Computed values

With r²SCAN, we obtain for BaSr5Zr6(BO3)12 (space group C2) a net moment of 0.00 μB/atom. Calculations on Sc2Au3P4 (space group P21/c) with r²SCAN+rVV10 yield a density of 7.44 g/cm³, an energy above competing phases of 106 meV/atom, a cohesive energy of 4.49 eV/atom and a states at Fermi level of 0.21 per eV per atom. Calculations on Cu2GeO4 (space group P42/mcm) with r²SCAN+U yield a density of 5.37 g/cm³ and an energy above competing phases of 93 meV/atom. With r²SCAN+rVV10, we obtain for W3S7 (space group C2) a density of 6.47 g/cm³, an energy above competing phases of 11 meV/atom and a cohesive energy of 5.49 eV/atom. With r²SCAN, we obtain for Fe6ZnAlC2 (space group R-3m) a net moment of 0.02 μB/atom. With r²SCAN, we obtain for Li2S(10-10) (space group P-3m1) (remark: perhaps lowered by a distortion) a surface energy of 0.23 J/m2. Calculations on BaSrTiF6 (space group Aea2) with r²SCAN+U yield a volume of 16.8 Å³/atom. With r²SCAN, we obtain for CsZn4Fe5S12 (space group P1) a largest atomic moment of 3.48 μB, a magnetisation of 0.00 T and a lead of parallel spins over the best other order of -421 meV per magnetic atom. With r²SCAN+rVV10, we obtain for GeC (space group C2/m) a net moment of 0.00 μB/atom. Calculations on Mn2P(210) (space group Fm-3m) with r²SCAN yield a work function of 4.46 eV. With r²SCAN, we obtain for Zn3BN3 (space group R3c) an energy of formation of -0.34 eV/atom. With r²SCAN, we obtain for BeB2O4(11-20) (space group R-3) a surface energy of 1.33 J/m2. With r²SCAN+DMFT at 600 K with U = 6.7 eV, J = 0.76 eV and a fixed double counting, paramagnetic, we obtain for Cr5B2As (space group I4/mcm) (u: 6.7, j: 0.76, double counting: fixed, bands: r2scan, kelvin: 600) a paramagnet's gap by DMFT of 0.0 eV, a paramagnet's largest lasting local moment along one axis by DMFT of 0.72 μB and a largest instantaneous local moment along one axis by DMFT of 2.17 μB. Calculations on KWO3(310) (space group Pm-3m) with r²SCAN yield a surface energy of 1.18 J/m2. Calculations on Ge2Bi5 (space group C2/m) with r²SCAN+rVV10 yield a density of 9.19 g/cm³, an energy above competing phases of 163 meV/atom, a cohesive energy of 2.82 eV/atom and a states at Fermi level of 0.38 per eV per atom. Calculations on In3WN5 (space group P-1) with r²SCAN yield a volume of 17.0 Å³/atom.